Simulation summary

According to PBEsol, the zirconium titanium oxide ZrTi3O8 (space group Cm, monoclinic) (uniaxial strain ε = +3% along [100]) has an energy relative to the unstrained cell of 3.035 meV/atom and a uniaxial stress, positive in tension of 2.806 GPa. At the PBEsol level, a sheet of Al2SeS (+6% biaxial strain in its plane) shows an energy relative to the unstrained cell of 56.95 meV/atom and a mean in-plane stress, positive in tension of 4.720 N/m. At the Stillinger-Weber (force field) level, Cd2Hg2S3Se (space group P3m1) (+2% biaxial strain in the (10-10) plane) shows an energy relative to the unstrained cell of 7.063 meV/atom and a mean in-plane stress, positive in tension of 2.168 GPa. At the PBEsol level, CsCl-type ruthenium monosilicide (space group Pm-3m, cubic) (uniaxial strain ε = -1.5% along [001]) shows an energy relative to the unstrained cell of 4.329 meV/atom and a uniaxial stress, positive in tension of -7.196 GPa.